DFT results

HSE06 predicts that the (100) surface of CdHgOSe [Pca21] (6.7 Å film) (remark: doubtful: it includes the strain energy of another functional's geometry) has a surface energy of 0.3 J/m2.

GGA-PBEsol predicts that Y2ScZn [P4mm] has a bulk modulus of 53 GPa.

HSE06 gives Ni replacing Ag in AgCsO [I4/mmm] (1-in-12 replacement) a substitution energy of -1.2 eV.

MS1 gives Ga₃Ir₂Mg₃Rh(10-10) [P-62m] (thickness t = 6.3 Å) (remark: doubtful: it includes the strain energy of another functional's geometry) a surface energy of 1.7 J/m2.